DFT results

SiO$_2$(101) surface (α-cristobalite) bearing 4.9 OH/nm² as single silanols, reaction O-SiMe2(NMe2)* + N2H4 → O-SiMe2(NHNH2)* + HNMe2 (co-reactant's ligand exchange; following O-H* + SiMe2(NMe2)2 → O-SiMe2(NMe2)* + HNMe2; the grafted Si is bonded to one O of the surface), 1.63 nm² supercell by ωB97M-V//r2SCAN+rVV10 (remark: not checked against measurements) => adsorption energy of the reactant before it reacts (negative values mean binding) -0.79 eV, energy change on going from the separated reactants to the separated products 0.25 eV, best-site reaction energy including product desorption, from separated reactants to separated products (best of the sites found) -0.10 eV, reaction energy from separated reactants to adsorbed products, before desorption -0.15 eV, product desorption energy 0.40 eV
hydrogen-terminated silicon (111) with one Si-H bond per top-layer atom, etch step (*Si)3Si• + PF5(g) → (*Si)3SiF + PF4(g) (the dangling bond taking F from PF5), cell area 1.15 nm² by r2SCAN+rVV10 (remark: not checked against measurements) => ΔE$_{ads}$ prior to reaction (< 0 when bound) -0.21 eV, ΣE(isolated products) − ΣE(isolated reactants) -0.23 eV, reaction energy from separated reactants to adsorbed products -0.48 eV, desorption energy of the gas-phase product 0.25 eV